DFT results

Calculations on PtEu (No. 194) with PBEsol yield a magnetization M of 3.4 μB/atom.

With r2SCAN, we obtain for Al3Zn5La2 (No. 115) (at 3 GPa) a lattice constant a of 4.294 angstrom, a cell length c of 10.41 angstrom, a calculated density of 5.932 g/cm^3, a mean nearest-neighbour distance of 2.657 angstrom, a minimum first-shell coordination distance d_min of La of 3.261 angstrom and a first-shell La bond distance (max.) of 3.425 angstrom.

With v2-sregTM, we obtain for MnCo2Ni4Pt (Fmm2) a magnetization M of 1.3 μB/atom.

Calculations on GaNiPdHf (No. 216) with HSE06 yield a theoretical energy band gap of 0.0 eV.